Calculated properties

Task: estimate the HSE06 result for Cu4C4N4SeS3 [R3m, rhombohedral].
Answer: me* 0.50 m_e

Q: What does r²SCAN give for an indium substitutional on calcium (InCa) in CrCaF5 [C2/c, monoclinic] (sublattice concentration 1/4)?
A: The net magnetic moment of the simulation cell (spin only) is 13 μB and the largest local spin magnetic moment μ_spin is 2.771 μB.

Q: What does r²SCAN give for the (100) surface of Ga2BAs2Sb [Imm2] (3.9 Å film)?
A: The IP is 5.39 eV.

Q: What does PBEsol give for the (110) L10 FeNi surface [P4/mmm, tetragonal] (film 5.2 angstroms in thickness)?
A: The mean density of states in a window of roughly ±0.2 eV centred on EF is 0.984 states/eV per atom, the spin polarisation of the electronic states near the Fermi level is -64.71 % and the largest local spin magnetic moment μ_spin is 2.874 μB.

Task: estimate the HSE06 result for Rh7Ba3B2 [C2/m, monoclinic].
Answer: mean density of states in a window of roughly ±0.4 eV centred on EF 0.451 states/eV per atom

Task: estimate the vdW-DF-C09 result for Ir5V [Cmmm, orthorhombic] (remark: doubtful: it includes the strain energy of another functional's geometry).
Answer: formation enthalpy -0.33 eV/atom

Task: estimate the SevenNet-l3i5 (machine-learned potential) result for In6Al2PtO8 [Fm-3m].
Answer: formation enthalpy -1.75 eV/atom

Task: estimate the rSCAN result for a neutral sulfur vacancy defect (VS) in ordered Li2S0.5Se0.5 [P4/mmm, tetragonal] (48-atom host supercell, chemical potentials taken from the elemental phases) (remark: doubtful: it includes the strain energy of another functional's geometry).
Answer: defect formation enthalpy ΔHf 5.25 eV

Task: estimate the LDA result for a neutral gallium vacancy defect (VGa) in Ga4InCuO8 [F-43m, cubic] (28-site supercell).
Answer: mean density of states in a window of roughly ±0.4 eV centred on EF 0.461 states/eV per atom, net magnetic moment of the simulation cell (spin only) 0.023 μB and largest local spin magnetic moment μ_spin 0.016 μB

Q: What does GW (G₀W₀@r²SCAN) give for a copper substitutional on silver (CuAg) in AlAgS2 [R-3m, rhombohedral] (14.3% Cu doping)?
A: The theoretical max. energy gap near EF is 2.681 eV and the theoretical highest occupied to lowest unoccupied eigenvalue gap is 2.681 eV.
As measured, undoped AlAgS2 (chalcopyrite, I-42d) has a band gap of 3.13 eV.

Task: estimate the HSE06 result for a boron substitutional on carbon (BC) (site 2 of 2) in MoTiC [R3m, rhombohedral] (sublattice concentration 1/8).
Answer: substitutional energy 0.65 eV

Task: estimate the r²SCAN result for the (110) ordered Ta1.5Nb0.5Mo surface [P4/mmm, tetragonal] (film 6.8 angstroms in thickness).
Answer: mean NN distance 2.752 Å, slab thickness between the outermost nuclei 4.651 Å and minimum interatomic distance 2.708 Å